Calculated properties

C₁₃H₉ClN₄OS (P1̄)
functional: r²SCAN+rVV10 shifted to the HSE06 gap
static refractive index n(0): 1.87
ε_∞: 3.51
refractive index at 589 nm: 1.94
long-wavelength Δn: 0.290
birefringence Δn at 589 nm: 0.352
Abbe value: 16

CrP₃O₉ (chromium metaphosphate) (P2₁/c)
functional: r²SCAN+U shifted to the HSE06 gap
static refractive index n(0): 1.54
ε_∞: 2.39
refractive index at 589 nm: 1.56
long-wavelength Δn: 0.025
birefringence Δn at 589 nm: 0.027
Abbe value: 60

C₂H₃N₅O₂ (P2₁2₁2₁)
functional: r²SCAN+rVV10 shifted to the HSE06 gap
static refractive index n(0): 1.78
ε_∞: 3.17
refractive index at 589 nm: 1.82
long-wavelength Δn: 0.411
birefringence Δn at 589 nm: 0.456
Abbe value: 29

C₃₂H₄₀Cl₄N₂Pd (P1̄)
functional: r²SCAN+rVV10 shifted to the HSE06 gap
static refractive index n(0): 1.74
ε_∞: 3.04
refractive index at 589 nm: 1.78
long-wavelength Δn: 0.135
birefringence Δn at 589 nm: 0.148
Abbe value: 29

O7 P2 Sc1 (P2₁)
functional: r²SCAN shifted to the HSE06 gap
static refractive index n(0): 2.98
ε_∞: 8.86
refractive index at 589 nm: 1.29
long-wavelength Δn: 1.409
birefringence Δn at 589 nm: 0.218
E_onset (direct absorption, α = 1/μm): 0.54 eV

F2 Li3 O4 V2 (P2₁/m)
functional: r²SCAN+U shifted to the HSE06 gap
static refractive index n(0): 2.04
ε_∞: 4.15
refractive index at 589 nm: 2.73
long-wavelength Δn: 0.552
birefringence Δn at 589 nm: 1.594
E_onset (direct absorption, α = 1/μm): 1.83 eV

As2 Ba5 O12 S2 (Pm)
functional: r²SCAN shifted to the HSE06 gap
static refractive index n(0): 1.80
ε_∞: 3.24
refractive index at 589 nm: 1.83
long-wavelength Δn: 0.017
birefringence Δn at 589 nm: 0.020
Abbe value: 39

F2 K1 N1 O1 (Pnma)
functional: r²SCAN shifted to the HSE06 gap
static refractive index n(0): 1.58
ε_∞: 2.51
refractive index at 589 nm: 1.62
long-wavelength Δn: 0.123
birefringence Δn at 589 nm: 0.139
Abbe value: 22

BaSe (barium selenide) (R3m)
functional: r²SCAN+rVV10 shifted to the HSE06 gap
static refractive index n(0): 2.20
ε_∞: 4.83
refractive index at 589 nm: 2.32
long-wavelength Δn: 0.067
birefringence Δn at 589 nm: 0.091
Abbe value: 12
expt.: BaSe (B1, Fm-3m): refractive index 2.268 (at 589 nm); BaSe (rock-salt, Fm-3m): electronic permittivity 4.97

Cl6 Cr1 Cs1 Pb1 (P312)
functional: r²SCAN+U+rVV10 shifted to the HSE06 gap
static refractive index n(0): 1.77
ε_∞: 3.13
refractive index at 589 nm: 1.82
long-wavelength Δn: 0.055
birefringence Δn at 589 nm: 0.063
Abbe value: 23

Cu1 Rh1 S2 (R3m)
functional: r²SCAN shifted to the HSE06 gap
static refractive index n(0): 3.91
ε_∞: 15.3
refractive index at 589 nm: 5.14
long-wavelength Δn: 0.187
birefringence Δn at 589 nm: 0.440
E_onset (direct absorption, α = 1/μm): 1.64 eV

Ca1 H1 I1 Se1 (P6₃mc)
functional: r²SCAN+rVV10 shifted to the HSE06 gap
static refractive index n(0): 1.93
ε_∞: 3.72
refractive index at 589 nm: 1.98
long-wavelength Δn: 0.003
birefringence Δn at 589 nm: 0.010
Abbe value: 23

Br1 Cl2 U1 (Cmcm)
functional: r²SCAN+rVV10 shifted to the HSE06 gap
static refractive index n(0): 2.07
ε_∞: 4.30
refractive index at 589 nm: 2.17
long-wavelength Δn: 0.108
birefringence Δn at 589 nm: 0.180
E_onset (direct absorption, α = 1/μm): 2.48 eV

N1 O1 Pa1 (F4̄3m)
functional: r²SCAN shifted to the HSE06 gap
static refractive index n(0): 2.70
ε_∞: 7.28
refractive index at 589 nm: 2.85
Abbe value: 14
E_onset (direct absorption, α = 1/μm): 3.65 eV
calculated blueshift of the absorption onset from the bandgap: 0.20 eV

ordered Ba₀.₆Sr₀.₄Cl₂ (R3̄m)
functional: r²SCAN+rVV10 shifted to the HSE06 gap
static refractive index n(0): 1.70
ε_∞: 2.88
refractive index at 589 nm: 1.72
long-wavelength Δn: 0.000
birefringence Δn at 589 nm: 0.000
Abbe value: 49

In₂Se₃ (indium(III) selenide) (Imm2)
functional: r²SCAN+rVV10 shifted to the HSE06 gap
static refractive index n(0): 2.64
ε_∞: 6.96
refractive index at 589 nm: 2.93
long-wavelength Δn: 0.092
birefringence Δn at 589 nm: 0.357
E_onset (direct absorption, α = 1/μm): 1.40 eV
expt.: In2Se3 (phase not stated): electronic permittivity 9.53

I1 Te1 Zn1 (C2/m)
functional: r²SCAN+rVV10 shifted to the HSE06 gap
static refractive index n(0): 2.51
ε_∞: 6.28
refractive index at 589 nm: 2.73
long-wavelength Δn: 0.434
birefringence Δn at 589 nm: 0.597
E_onset (direct absorption, α = 1/μm): 2.69 eV

C₁₂H₁₂ClFN₂O₃ (P1̄)
functional: r²SCAN+rVV10 shifted to the HSE06 gap
static refractive index n(0): 1.83
ε_∞: 3.34
refractive index at 589 nm: 1.97
long-wavelength Δn: 0.658
birefringence Δn at 589 nm: 0.943
E_onset (direct absorption, α = 1/μm): 2.98 eV

GaTaO₄ (gallium tantalate) (Pnc2)
functional: r²SCAN shifted to the HSE06 gap
static refractive index n(0): 2.10
ε_∞: 4.41
refractive index at 589 nm: 2.14
long-wavelength Δn: 0.109
birefringence Δn at 589 nm: 0.119
Abbe value: 35

N1 Tb3 Te3 (P2₁/c)
functional: r²SCAN+rVV10 shifted to the HSE06 gap
static refractive index n(0): 2.90
ε_∞: 8.39
refractive index at 589 nm: 3.52
long-wavelength Δn: 0.164
birefringence Δn at 589 nm: 0.585
E_onset (direct absorption, α = 1/μm): 2.08 eV

O5 Pu2 (C2/c)
functional: r²SCAN shifted to the HSE06 gap
static refractive index n(0): 2.16
ε_∞: 4.67
refractive index at 589 nm: 2.28
long-wavelength Δn: 0.097
birefringence Δn at 589 nm: 0.072
E_onset (direct absorption, α = 1/μm): 2.90 eV

Dy2SiAt2 (R-3m)
functional: r²SCAN+rVV10 shifted to the HSE06 gap
static refractive index n(0): 3.59
ε_∞: 12.9
refractive index at 589 nm: 2.39
long-wavelength Δn: 0.946
birefringence Δn at 589 nm: 1.544
E_onset (direct absorption, α = 1/μm): 0.83 eV

O10 P1 Sb5 (P2₁2₁2₁)
functional: r²SCAN shifted to the HSE06 gap
static refractive index n(0): 2.08
ε_∞: 4.34
refractive index at 589 nm: 2.15
long-wavelength Δn: 0.064
birefringence Δn at 589 nm: 0.072
Abbe value: 22

Br6 Cs1 Na2 Ti1 (P1)
functional: r²SCAN+U+rVV10 shifted to the HSE06 gap
static refractive index n(0): 1.79
ε_∞: 3.22
refractive index at 589 nm: 1.84
long-wavelength Δn: 0.026
birefringence Δn at 589 nm: 0.035
E_onset (direct absorption, α = 1/μm): 2.84 eV

RbCoRhS3 (P21/m)
functional: r²SCAN shifted to the HSE06 gap
static refractive index n(0): 2.72
ε_∞: 7.39
refractive index at 589 nm: 3.26
long-wavelength Δn: 0.662
birefringence Δn at 589 nm: 1.408
E_onset (direct absorption, α = 1/μm): 2.25 eV

C5H11F4N2P (P-1)
functional: r²SCAN+rVV10 shifted to the HSE06 gap
static refractive index n(0): 1.59
ε_∞: 2.52
refractive index at 589 nm: 1.61
long-wavelength Δn: 0.167
birefringence Δn at 589 nm: 0.189
Abbe value: 46

Cs1 O8 S2 Ti1 (P1̄)
functional: r²SCAN+U shifted to the HSE06 gap
static refractive index n(0): 1.63
ε_∞: 2.65
refractive index at 589 nm: 1.65
long-wavelength Δn: 0.022
birefringence Δn at 589 nm: 0.025
Abbe value: 38

Al1 La1 O6 U1 (P3̄1c)
functional: r²SCAN shifted to the HSE06 gap
static refractive index n(0): 1.99
ε_∞: 3.97
refractive index at 589 nm: 2.04
long-wavelength Δn: 0.086
birefringence Δn at 589 nm: 0.094
Abbe value: 29

Ce1 La1 Li2 Se4 (P2/m)
functional: r²SCAN+rVV10 shifted to the HSE06 gap
static refractive index n(0): 2.31
ε_∞: 5.32
refractive index at 589 nm: 2.41
long-wavelength Δn: 0.084
birefringence Δn at 589 nm: 0.100
E_onset (direct absorption, α = 1/μm): 2.59 eV

Ba1 O7 Rb2 U2 (I4/mmm)
functional: r²SCAN+U shifted to the HSE06 gap
static refractive index n(0): 1.91
ε_∞: 3.66
refractive index at 589 nm: 1.95
long-wavelength Δn: 0.056
birefringence Δn at 589 nm: 0.056
Abbe value: 33

Ca3SbP (R3c)
functional: r²SCAN+rVV10 shifted to the HSE06 gap
static refractive index n(0): 2.78
ε_∞: 7.74
refractive index at 589 nm: 3.47
long-wavelength Δn: 0.011
birefringence Δn at 589 nm: 0.051
E_onset (direct absorption, α = 1/μm): 2.08 eV

Br2 Cl1 Rb3 (P3̄m1)
functional: r²SCAN+rVV10 shifted to the HSE06 gap
static refractive index n(0): 1.58
ε_∞: 2.51
refractive index at 589 nm: 1.61
long-wavelength Δn: 0.001
birefringence Δn at 589 nm: 0.001
Abbe value: 41